Simulation summary

We ran DFT-PBEsol on CsGdSe2 in #194 (on the lattice of CsGdS2) and found that its largest spin moment on one atom is 6.775 μB. When CrF7Na2Ni in #74 (-1.5% biaxial strain in the (001) plane, other dimensions held) is calculated with DFT-r2SCAN, the largest spin moment on one atom is 2.878 μB, the energy relative to the unstrained cell is 3.951 meV/atom and the mean in-plane stress, positive in tension is -2.869 GPa. We ran DFT-PBEsol on MnNa2Se4Si in #81 and found that its largest spin moment on one atom is 4.032 μB. When CsK2O2Rh in #139 is calculated with DFT-HSE06, the largest spin moment on one atom is 1.464 μB.